Formula; System; Functional; Remark; Binding constant expressed as log10 K at 25 °C
the aqueous equilibrium [Zn(HO2)2(H2O)3] + HO2⁻ ⇌ [Zn(HO2)3(H2O)2]⁻ + H2O; ligand, in any protonation state: peroxide; PBE0-D3(BJ)/SMD//B3LYP-D4 with no outer waters; "the same calculation in ωB97M-V/SMD missed its lab check; the method's mean absolute error on like measurements is 8.8 log units"; 7.7